Calculated properties

DFT-r2SCAN run on ScGaO3 (R3c) finished: hydrostatic piezoelectric coefficient = 7.5 pC/N, least principal strain coefficient in a field along the polar axis = 0.5 pC/N, largest piezoelectric shear coefficient = 6.6 pC/N, largest coupling of a shear thickness vibration = 2.0 %
DFT-r2SCAN run on AlZnNaS3 (Pmn2_1) finished: hydrostatic piezoelectric coefficient = 1.7 pC/N, least principal strain coefficient in a field along the polar axis = -4.7 pC/N, largest piezoelectric shear coefficient = 11.9 pC/N, largest coupling of a shear thickness vibration = 4.9 %, sensing figure of a clamped film = 5.7 GV/m
DFT-r2SCAN run on CaMg5Ta2O2N6 (Pm) finished: hydrostatic piezoelectric coefficient = 10.8 pC/N, largest piezoelectric shear coefficient = 124.6 pC/N, largest coupling of a shear thickness vibration = 60.8 %
DFT-r2SCAN run on cubic AlN (F-43m) finished: hydrostatic piezoelectric coefficient = 0.0 pC/N, largest piezoelectric shear coefficient = 2.6 pC/N, largest coupling of a shear thickness vibration = 1.8 %
DFT-r2SCAN run on WMgYLiN4 (I-4) finished: hydrostatic piezoelectric coefficient = 0.0 pC/N, largest piezoelectric shear coefficient = 111.0 pC/N, largest coupling of a shear thickness vibration = 28.1 %
DFT-r2SCAN run on ZnBaO2 (P3_121) finished: hydrostatic piezoelectric coefficient = 0.0 pC/N, largest piezoelectric shear coefficient = 22.9 pC/N, largest coupling of a shear thickness vibration = 12.6 %
DFT-r2SCAN run on LiHoMgWN4 (Pc) finished: hydrostatic piezoelectric coefficient = 42.1 pC/N, largest piezoelectric shear coefficient = 197.4 pC/N, largest coupling of a shear thickness vibration = 66.0 %
r2SCAN+rVV10 run on CdBaSiS4 (Ama2) finished: hydrostatic piezoelectric coefficient = 2.0 pC/N, least principal strain coefficient in a field along the polar axis = -4.6 pC/N, largest piezoelectric shear coefficient = 14.9 pC/N, largest coupling of a shear thickness vibration = 5.2 %
DFT-r2SCAN run on LaAlN2 (I-42d) finished: hydrostatic piezoelectric coefficient = 0.0 pC/N, largest piezoelectric shear coefficient = 29.5 pC/N, largest coupling of a shear thickness vibration = 5.8 %, sensing figure of a clamped film = 6.6 GV/m
DFT-r2SCAN run on Cu2B2SeS3 (C2) finished: hydrostatic piezoelectric coefficient = 0.2 pC/N, least principal strain coefficient in a field along the polar axis = -0.5 pC/N, largest piezoelectric shear coefficient = 2.4 pC/N, largest coupling of a shear thickness vibration = 0.3 %, sensing figure of a clamped film = 2.6 GV/m
DFT-r2SCAN run on Ba2NbSbO6 (R3) finished: hydrostatic piezoelectric coefficient = 54.7 pC/N, least principal strain coefficient in a field along the polar axis = -4.7 pC/N, largest piezoelectric shear coefficient = 65.6 pC/N, largest coupling of a shear thickness vibration = 24.0 %
DFT-r2SCAN run on Al13ScN14 (P3) finished: hydrostatic piezoelectric coefficient = 1.4 pC/N, least principal strain coefficient in a field along the polar axis = -2.6 pC/N, largest piezoelectric shear coefficient = 7.7 pC/N, largest coupling of a shear thickness vibration = 8.2 %
DFT-r2SCAN run on VLiO3 (Cc) finished: hydrostatic piezoelectric coefficient = 4.5 pC/N, largest piezoelectric shear coefficient = 34.5 pC/N, largest coupling of a shear thickness vibration = 12.6 %, sensing figure of a clamped film = 9.3 GV/m
DFT-r2SCAN run on wurtzite ZnO finished: hydrostatic piezoelectric coefficient = 0.1 pC/N, least principal strain coefficient in a field along the polar axis = -5.9 pC/N, largest piezoelectric shear coefficient = 16.7 pC/N, largest coupling of a shear thickness vibration = 14.4 %, sensing figure of a clamped film = 14.1 GV/m
DFT-r2SCAN run on HfZnN2 (Pna2_1) finished: hydrostatic piezoelectric coefficient = 4.8 pC/N, least principal strain coefficient in a field along the polar axis = -8.8 pC/N, largest piezoelectric shear coefficient = 22.9 pC/N, largest coupling of a shear thickness vibration = 14.1 %
DFT-r2SCAN run on Zn2SrO3 (Imm2) finished: hydrostatic piezoelectric coefficient = 18.1 pC/N, least principal strain coefficient in a field along the polar axis = -17.8 pC/N, largest piezoelectric shear coefficient = 45.1 pC/N, largest coupling of a shear thickness vibration = 37.4 %
r2SCAN+rVV10 run on Mg4Te3S (P3m1) finished: hydrostatic piezoelectric coefficient = 1.1 pC/N, least principal strain coefficient in a field along the polar axis = -4.9 pC/N, largest piezoelectric shear coefficient = 16.1 pC/N, largest coupling of a shear thickness vibration = 5.7 %